First-principles data

When monoclinic Ag2S3 (C2/c) (light: 405, lifetime: 1, gap: HSE06, bands: semilocal) is calculated with AMSET (on r2SCAN's bands) (remark: relaxed again to a b axis 11% shorter than its try's), the electron mobility μn in the solar cell is 11.7 cm²/(V s) and the μh in the photovoltaic cell is 10.5 cm²/(V s).
We ran AMSET (on r2SCAN's bands) on tetragonal BaCdPF (P4/nmm) (light: 620, lifetime: 1, gap: HSE06, bands: semilocal) and found that its electron mobility μn in the solar cell is 67.5 cm²/(V s) and its μh in the photovoltaic cell is 15.0 cm²/(V s).
We ran AMSET (on r2SCAN's bands) on orthorhombic ordered Mg0.5Hg0.5S (Pmn21) (light: 450, lifetime: 1, gap: G0W0, bands: semilocal) and found that its electron mobility μn in the solar cell is 97.0 cm²/(V s) and its μh in the photovoltaic cell is 11.9 cm²/(V s).
We ran AMSET (on r2SCAN's bands) on orthorhombic CdGaSbTe (Pmn21) (light: lamp, lifetime: 1, gap: HSE06, bands: semilocal) and found that its electron mobility μn in the solar cell is 4097.0 cm²/(V s) and its μh in the photovoltaic cell is 224.4 cm²/(V s).
When Sr3Si2As4 (C2/c) is calculated with AMSET (on r2SCAN's bands), the electron mobility μn in the solar cell is 49.7 cm²/(V s) and the μh in the photovoltaic cell is 23.6 cm²/(V s).
When tetragonal SiAs4Se8 (P-4) (light: 638, lifetime: 1, gap: HSE06, bands: semilocal) is calculated with AMSET (on r2SCAN's bands), the electron mobility μn in the solar cell is 130.1 cm²/(V s) and the μh in the photovoltaic cell is 25.4 cm²/(V s).
When monoclinic CaGeTe2 (Pm) is calculated with AMSET (on r2SCAN's bands), the electron mobility μn in the solar cell is 141.3 cm²/(V s) and the μh in the photovoltaic cell is 99.1 cm²/(V s).
When orthorhombic Nd2S3 (Pnma) is calculated with AMSET (on r2SCAN's bands), the electron mobility μn in the solar cell is 71.9 cm²/(V s) and the μh in the photovoltaic cell is 23.9 cm²/(V s).
We ran AMSET (on r2SCAN's bands) on orthorhombic ZnBe2Te3 (Imm2) (light: lamp, lifetime: 1, gap: HSE06, bands: semilocal) and found that its electron mobility μn in the solar cell is 154.2 cm²/(V s) and its μh in the photovoltaic cell is 150.9 cm²/(V s).
When orthorhombic Na2PtSe2 (Cmc21) is calculated with AMSET (on r2SCAN's bands), the electron mobility μn in the solar cell is 23.5 cm²/(V s) and the μh in the photovoltaic cell is 6.0 cm²/(V s).
When corundum-type In2O3 (light: lamp, lifetime: 1, gap: HSE06, bands: semilocal) is calculated with AMSET (on r2SCAN's bands), the electron mobility μn in the solar cell is 432.3 cm²/(V s) and the μh in the photovoltaic cell is 9.3 cm²/(V s).